First-principles data

* (1 0 0)-oriented ZrAu2 surface in I4/mmm, 3.5 Å thick film: LDA surface energy γ 2.36 J/m²
* (1 0 0)-oriented ScSeS surface in P-1, 14.9 Å thick film: AM05 (remark: doubtful: it includes the strain energy of another functional's geometry) surface energy γ 0.68 J/m²
* Hf6MnZn5 in Immm: PBEsol volume per atom 17.0 Å^3/atom
* Hf2TaSe6, neutral Hf vacancy in a sheet, 27-atom cell: PBEsol (remark: doubtful) E_vac − EF 5.54 eV
* (0 1 0)-oriented NiAgIn2 surface in Imm2, 4.3 Å thick film: PBEsol (remark: doubtful: the cells may differ in a second way, such as a distortion that only some of them made, so their differences needn't come from the stated change) E_vac − EF 4.06 eV
* XA-type Mn2CoGa, point defect Cd_Mn (next to 4 Co and 4 Mn), substituted fraction x = 1/16: PBEsol (remark: doubtful) ΔE_sub 2.06 eV
* NiSi2, (311)-oriented slab, thickness ≈ 15 Å, Sn substituted for the outermost Si: LDA DOS near EF (about ±0.2 eV) 0.198 states/eV per atom
* NbO in Pm-3m, point defect C_O, substituted fraction x = 1/12: HSE06 DOS near EF (about ±0.4 eV) 0.209 states/eV per atom